Simulation summary

Crystal & System & Functional & Remark & Rh Bader charge (ground state) [e] & q_Bader(Rh) with the core hole (hole charge included) [e] & Initial-state ΔBE(Rh 3d5/2) range across like atoms (max − min) [eV] \\
\hline
bare Rh(111) & surface Rh atom (bonded to 9 Rh, and to I and Ti of the adsorbate; 0.1 Å above the adsorbate-free surface's top heavy atom; one of 3 alike) beside reacted TiI4 (split into I3Ti (on Rh) and I (on Rh)), coverage 1.01 per nm² & r2SCAN on r2SCAN+rVV10 geometries & other products may be lower & -0.05 & -0.15 & 0.16 \\